Calculated properties

a single Ag adatom at a close-packed step of Al(100) / transition-state theory on r2SCAN+rVV10 (remark: this method missed its lab check on barriers) / interlayer mass-transport rate per path, hopping mechanism, downward, at 25 °C 1.6 s⁻¹ / interlayer mass-transport rate per path, hopping mechanism, downward, at 100 °C 480 s⁻¹ / interlayer mass-transport rate per path, hopping mechanism, downward, at 250 °C 310000 s⁻¹ / interlayer mass-transport rate per path, hopping mechanism, downward, at 400 °C 1.1e+07 s⁻¹